Simulation summary

- the gas-phase protolysis Pt(CH3)(NH2)(cod) + NH3 → Pt(NH2)2(cod) + CH4, cod: 1,5-cyclooctadiene: r2SCAN-D4//ωB97X-D3(BJ) (remark: the same calculation in ωB97M-V missed its lab check on activation energies) activation enthalpy at 298 K (from separated reactants, singlet path) 168.8 kJ/mol
- the gas-phase protolysis Si(CH3)4 + CH3OH → Si(CH3)3(OCH3) + CH4: ωB97M-V//ωB97X-D3(BJ) (remark: this method missed its lab check on activation energies) activation enthalpy at 298 K (from separated reactants, singlet path) 185.0 kJ/mol
- gas-phase oxidative addition of CH₄ to RhH(PF₃)₃ to form RhH₂(CH₃)(PF₃)₃: r2SCAN-D4//ωB97X-D3(BJ) (remark: the same calculation in ωB97M-V missed its lab check on activation energies) activation enthalpy at 298 K (from separated reactants, singlet path) 70.8 kJ/mol
- Ru(cymene)(tmm) + CH₃ → Ru(cyclo[C(CH(CH₂)(CH₃))CHCHC(CH₃)CHCH])(tmm) + CH₄ in the gas phase, cymene: p-cymene, tmm: trimethylenemethane: r2SCAN-D4//ωB97X-D3(BJ) (remark: the same calculation in ωB97M-V missed its lab check on activation energies) activation enthalpy at 298 K (from separated reactants, doublet path) 38.0 kJ/mol
- gas-phase protolysis TiCp(OH)Cl2 + H2O → TiCp(OH)2Cl + HCl: PBE0-D3(BJ)//ωB97X-D3(BJ) (remark: the same calculation in ωB97M-V missed its lab check on activation energies; the saddle lies below the separated products) activation enthalpy at 298 K (from separated reactants, singlet path) 24.7 kJ/mol
- the gas-phase reaction WCl5 + cyclo[OSiH2OSiH2OSiH2OSiH2] → W(OSiH2OSiH2OSiH2OSiH2Cl)Cl4, second reactant: a molecular model of a siloxane ring of four Si; surface modeled: silica: PBE0-D3(BJ)//ωB97X-D3(BJ) (ωB97X-V for some structures) (remark: not checked against measurements; strong spin-orbit coupling is left out) activation enthalpy at 298 K (from separated reactants, doublet path) 23.0 kJ/mol
- gas-phase abstraction Mo((CH3)3CN)2(N(CH3)2)2 + OH → Mo(CH3C(CH2)(CH3)N)((CH3)3CN)(N(CH3)2)2 + H2O: PBE0-D3(BJ)//ωB97X-D3(BJ) (remark: the same calculation in ωB97M-V missed its lab check on activation energies) activation enthalpy at 298 K (from separated reactants, doublet path) -30.6 kJ/mol
- gas-phase reaction TaBr₄F + HF → TaBr₃F₂ + HBr: PW6B95-D3(BJ)//ωB97X-D3(BJ) (remark: the same calculation in ωB97M-V missed its lab check on activation energies) activation enthalpy at 298 K (from separated reactants, singlet path) -1.7 kJ/mol